According to N12, Sr2Pt4Al3Si (space group C222, orthorhombic) has a density of electronic states g(E) within roughly 0.4 eV on either side of the Fermi level of 0.507 states/eV per atom.
According to DFT-HSE06, Hf substituting for Ta (site 1 of 2) in Ta4Cr3C7 (space group R3) (1 in 8) has a density of electronic states g(E) within roughly 0.4 eV on either side of the Fermi level of 0.116 states/eV per atom, a spin polarisation near the Fermi level of -6.83 %, a total spin magnetic moment of the cell of 16.52 μB and a largest atomic spin magnetic moment of 2.600 μB.
According to r²SCAN+rVV10, In_Si in Sc3SiC (space group Pm-3m, cubic) (site fraction 1/7) has a density of electronic states g(E) within roughly 0.4 eV on either side of the Fermi level of 0.402 states/eV per atom.
At the DFT-PBEsol level, a neutral Sn interstitial in La2Pd6BSn (space group C2/m) (30-atom cell) shows a density of electronic states g(E) within roughly 0.4 eV on either side of the Fermi level of 0.471 states/eV per atom.